Simulation summary

At the rMS-RPBEl level, a sheet of Ni5AsTe2 in I4/mmm, #139 (2 monolayers) shows a density of states within about 0.2 eV of the Fermi energy of 0.700 states/eV per atom. At the PET-OMAD-S (machine-learned potential) level, the (100) surface plane of Au7CuAl2 in I4/mmm, #139 (6.2 Å thick film) shows a specific surface energy of 1.10 J m⁻². At the BEEF-vdW level, the (001) surface plane of EuGa in C2/m, #12 (5.2 Å thick film) (remark: doubtful: it includes the strain energy of another functional's geometry) shows a specific surface energy of 0.62 J m⁻². At the HISS level, Pd8PtTe6 in Cm, #8 (near pair) shows a density of states within about 0.4 eV of the Fermi energy of 0.413 states/eV per atom. At the hybrid DFT (HSE06) level, the (100) surface plane of Pd3Ni7 in C2/m, #12 (6.4 Å thick film) (remark: doubtful) shows a work function Φ of 4.15 eV. At the r²SCAN+D3(BJ) level, Cl at the Se position (site 2 of 2) in InGa5Se2S4 in Cm, #8 (substituted fraction x = 1/6) shows a lattice parameter a of 15.97 Å, a cell parameter along the b axis of 3.675 Å, a c of 11.69 Å, an average distance from the dopant site to its 3 nearest neighbors of 2.561 Å and a change in average atomic volume of 0.178 %. According to r²SCAN+D3(BJ)-ATM, In at the Cd position (site 1 of 6) in Cd6ZnS2Se5 in R3m, #160 (substituted fraction x = 1/24) has a substitutional energy of 0.87 eV. At the hybrid DFT (HSE06) level, VW3 in Immm, #71 shows a calculated VBM–CBM gap of 0.00 eV. At the HSEsol level, the (10-10) surface of MgScS2 in R-3m (10.4 Å film) shows a work function Φ of 4.00 eV. At the DFT (r2SCAN) level, a neutral Cs monovacancy (6-fold site) in Cs3AgF4 in Immm, #71 (cell size N_atoms = 32) shows an average outward displacement of the defect's nearest neighbors of 0.193 Å and a largest displacement of a host atom of 0.219 Å. At the r²SCAN+rVV10 level, Co2Ni3 in R-3m (remark: doubtful: it includes the strain energy of another functional's geometry) shows a formation enthalpy of 0.00 eV per atom. According to DFT-PBEsol, the (110) surface plane of ScAgCuIn in F-43m, #216 (9.2 Å thick film) has a specific surface energy of 1.35 J m⁻².